Calculated properties

We ran HSE06 on an O–H defect pair (O_i–H_i) in elemental silicon (charge 0, spin 1/2, about Cs symmetry, nucleus: Si with 4 Si at 2.34 to 2.36 Å, 5.67 Å from the atom with the most spin) (remark: this charge is never the stable one; probably depends on the cell's size) and found that its site spin magnetisation (Voronoi-cell integration) is 0.006 electrons, its spin-up minus spin-down s occupation in the atom's PAW sphere is 0.003 electrons and its p contribution to the site's PAW-sphere spin magnetisation is 0.001 electrons.
We ran PBEsol on HSE06 geometries on an O–F defect pair (O_i–F_C) in 4H-carborundum [P6_3mc, #186] (4H polytype, charge 0, spin 1/2, on the quasi-cubic site of C, about Cs symmetry, nucleus: Si with 4 C at 1.87 to 1.90 Å, 3.06 Å from the atom with the most spin) (remark: probably depends on the cell's size) and found that its site spin magnetisation (Voronoi-cell integration) is 0.025 electrons.
We ran PBEsol on HSE06 geometries on La on Hf's site next to a vacancy of O in monoclinic HfO2 [P21/c] (charge +2, spin 1/2, on the O site with 3 Hf at a mean 2.08 Å, about C1 symmetry, nucleus: Hf with 7 O at 2.06 to 2.18 Å, 4.34 Å from the atom with the most spin) and found that its site spin magnetisation (Voronoi-cell integration) is 0.000 electrons.
We ran DD-PBE0 on HSE06 geometries on Fe substituting for Si in β-trisilicon tetranitride [P6_3/m, #176] (charge -1, spin 5/2, about Cs symmetry, nucleus: Si with 4 N at 1.68 to 1.75 Å, 3.05 Å from the atom with the most spin, mean of 2 alike) and found that its site spin magnetisation (Voronoi-cell integration) is 0.014 electrons.